DFT results

formula  system  functional  remark  log10 of the uptake rate ratio of Cu(111) to SiO₂ at 150 °C  log10 of the uptake rate ratio of Cu(111) to SiO₂ at 250 °C
clean copper (111) versus OH-terminated amorphous SiO₂ (4.1 OH/nm²)  initial uptake of HfI4 after the inhibitor (dimethylamino)trimethylsilane (100 Pa; a full layer wherever it stays), precursor pressure of 10 Pa  transition-state theory on rev-vdW-DF2//r2SCAN+rVV10 (no better than guessing on published processes)  this method missed its lab check on sticking probabilities; first steps on ideal surfaces, not a film's selectivity; one patch of a glass that a learned potential made; the reference surface relaxed to a lower form; the slab has a lower form; this approach missed its lab check on selectivity; uptake on Cu(111) may be too high; uptake on SiO2 may be too high  25.8  21.8